BaMgCu2 (#160) by SOGGA => bulk resistivity × MFP, basal plane 14.52 10⁻¹⁶ Ω m², ρλ along the c-axis 25.81 10⁻¹⁶ Ω m²
Cd2SnSiN4 (#82) by HISS => theoretical band gap 2.41 eV